Formula & System & Method & Remark & Thermochemical reaction threshold ΔE(0 K) [eV] \\
\hline
the gas-phase ion-pair formation e⁻ + Hf(OMe)4(NHMe2) → Hf(OMe)3(NHMe2)⁺ + OCH3⁻ + e⁻ & - & PBE0-D3(BJ)//ωB97X-D3(BJ) & not checked against measurements & 7.48 \\
capture of a free electron by vapor-phase AlH$_2$(CF$_3$) with dissociation to AlH$_2$⁻ + CF$_3$ & - & CCSD(T)//ωB97X-D3(BJ) & not checked against measurements & 2.31 \\
gas-phase reaction e + ZrH$_2$Cl → ZrHCl + H⁺ + 2e & - & CCSD(T)//ωB97X-D3(BJ) & not checked against measurements; a structure keeps a stray imaginary mode & 16.77 \\
the gas-phase dissociative ionization e⁻ + Mg(thd)2 → Mg(thd)⁺ + thd + 2 e⁻ & thd: 2,2,6,6-tetramethyl-3,5-heptanedionato & r²SCAN-D4//ωB97X-D3(BJ) & not checked against measurements & 11.32 \\
the gas-phase dissociative ionization e⁻ + GaCl(NEtMe) → Ga(NEtMe)⁺ + Cl + 2 e⁻ & - & r²SCAN-D4//ωB97X-D3(BJ) & not checked against measurements & 9.91 \\
dissociative attachment process e + AlOI → I⁻ + AlO in the gas phase & - & ωB97M-V//ωB97X-D3(BJ) & not checked against measurements & -0.05 \\
the gas-phase dissociative ionization e⁻ + IrF(NH2) → IrF + NH2⁺ + 2 e⁻ & - & r²SCAN-D4//ωB97X-D3(BJ) & not checked against measurements; includes a large, rough spin-orbit shift; a ground state's spin is unsure & 14.88 \\
gas-phase ion-pair formation e⁻ + W(iPr)Cl5 → W(iPr)Cl4⁺ + Cl⁻ + e⁻ & - & r²SCAN-D4//ωB97X-D3(BJ) & not checked against measurements; a ground state's spin is unsure & 6.30 \\